Calculated properties

With ωB97M-V with measured sublimation enthalpies, we obtain for the reaction MoF6(g) + 3 H2O(g) → Mo(s) + 3/2 O2(g) + 6 HF(g) (remark: this method missed its lab check) a reaction enthalpy at 298 K of 6.82 eV.
With DFT-HSE06, we obtain for N-site H in BN (boron nitride) (F-43m, No. 216) a highest stable charge of 2 e and a lowest stable charge of -2 e.
With r²SCAN+rVV10 with PBEsol's Born charges and ε∞, we obtain for rutile TiO2 with 1 Al for Ti and 1 Cl for O in 8 formula units (lowest arrangement found, stress-free, space group Cm, the ideal rutile cell's axes a ≤ b, single domain at 0 K and fixed strain) (remark: this method missed its lab check; the cell is polar, so this may be a frozen ferroelectric's response; undoped rutile TiO2 comes out much too soft) a lowest principal static permittivity of 31.0, a middle principal static permittivity of 77.0 and a highest principal static permittivity of 81.8.
Calculations on thermal ALD of Mo3Si on Si-terminated Mo3Si(110) from Mo(C6H6)2, then Si2H6 (doses: 10 Pa for 2 s then 100 Pa for 10 s, with 5 s purges) with a mean-field microkinetic model on r²SCAN+rVV10//rev-vdW-DF2 (worse than guessing on published processes) (remark: this model missed its lab check; the model has no sink for the precursor's carbon, so any that stays limits growth; no growth of Mo3Si, with solid SiC favoured; that may be false, as this functional puts deposition too far uphill; the lack of growth may be false, as a ligand can't leave in the model) yield a net Mo growth per cycle (100 °C) of 0.00 atoms/nm², a net Si growth per cycle (100 °C) of 0.00 atoms/nm², a net Mo growth per cycle (200 °C) of 0.00 atoms/nm² and a net Si growth per cycle (200 °C) of 0.00 atoms/nm².
With r²SCAN+rVV10, we obtain for a surface Al atom (bonded to 3 N, and to O of the adsorbate; 0.1 Å above the adsorbate-free surface's top heavy atom) beside the adsorbed product of the step MoO2Cl2 → MoO2Cl* + Cl* on clean AlN(10-10) surface (adsorbed at a surface density of 1.08 × 10¹⁴ per cm²) (remark: the product may have lower forms) a shortest bond length Al-N of 1.87 Å, a longest bond length Al-N of 1.93 Å and a bond length Al-O (to the adsorbate) of 1.76 Å.
With ωB97M-V//ωB97X-D3(BJ), we obtain for gaseous TaHF4 (name: tetrafluorohydridotantalum) a change in the cation's energy on relaxing from the neutral's geometry (the cation is rearranged) of -2.85 eV and a change in the anion's energy on relaxing from the neutral's geometry of -0.76 eV.
With LC-ωPBE-D3(BJ)/SMD//B3LYP-D4, we obtain for the aqueous cleavage of the Si-O bond of Si(CH3)(OH)2-OH (a cluster model of a low-k organosilicate) by HF2⁻ (3 further explicit waters, etchant at 1 mol/L, an alternative to the lowest path found, associative path) (remark: this method missed its lab check) a Gibbs energy barrier at 25 °C (largest rise from the reactants or any minimum reached first) of 71.7 kJ/mol.
With RPBE on rescaled r²SCAN geometries, we obtain for a free-standing 0.78 nm thick (001) film of MoSi2 (I4/mmm) (6 atomic layers, both faces Si-terminated and cut 1.29 Å above the next Mo layer, 300 K, current along [010]) (remark: not checked against measurements; very sensitive to the Fermi level) a ballistic conductance per width of 3.46 G₀/nm, a ballistic conductance per cross-sectional area of 0.340 ×10¹⁵ S/m², a ratio to the bulk's ballistic conductance per area of 3.05 and a ratio to the bulk's conductivity (at the same constant relaxation time) of 2.29.
With DFT-r2SCAN, we obtain for Mg-doped wurtzite ZnO with Mg on 50% of cation sites, confined to alternate (0001) planes (Zn24Mg24O48 periodic cell, no epitaxial constraint, relaxed lattice, free of domain walls) (remark: the same calculation in r2SCAN+rVV10 missed its lab check) a piezoelectric constant d33 of 16.0 pm/V, a piezoelectric constant d31 of -6.9 pm/V, a piezoelectric constant d15 of -9.3 pm/V and a piezoelectric constant d33,f of a clamped film (along c) of 8.24 pm/V.
Calculations on the surface dissociation step Al(CH3)2ClF* + * → Al(CH3)2F* + Cl* on Al/Rh-terminated RhAl(110) with RPBE//rev-vdW-DF2 (remark: this method puts whole depositions too far uphill) yield a reaction energy (each species adsorbed separately) of -0.16 eV.
Calculations on LuIr3B2 (P6/mmm) ((0001) top surface, current in that plane and perpendicular to [11-20], single crystal with fully diffuse surfaces) with RPBE + a Boltzmann size-effect model (remark: not checked against measurements; its bulk resistivity comes from a calculation that missed its lab check; the phonons aren't converged; the lattice has imaginary phonons at 295 K in one or more functionals) yield a thin-film resistivity at 295 K (5 nm thick) of 142 μΩ cm, a thin-film resistivity at 295 K (10 nm thick) of 129 μΩ cm and a thin-film resistivity at 295 K (20 nm thick) of 122 μΩ cm.
Calculations on an O atom (in C7H12HfNO; bonded to H and Hf; accepting an H bond from O, donating an H bond to O) of the adsorbed product of the step O-Hf(C5H5)(NMe2)2* + H2O → O-Hf(C5H5)(NMe2)(OH)* + HNMe2 (earlier: HfCp(NMe2)3 binds at O-H and loses NMe2 as HNMe2) on α-cristobalite SiO2(101) with 4.9 single silanols per nm² (coverage 0.61 per nm²) with r²SCAN ΔSCF on r²SCAN+rVV10 geometries (remark: its lab check passed, but had no case like this; the product may have lower forms) yield a core-level O 1s binding energy (from the vacuum level of the adsorbate-free surface, calibrated to one measured line) of 537.29 eV, a core-level O 1s binding-energy shift (relative to the substrate's own line) of -0.68 eV, an initial-state part of the O 1s shift (relative to the substrate's own line) of -0.32 eV and a final-state (screening) part of the O 1s shift (relative to the substrate's own line) of -0.36 eV.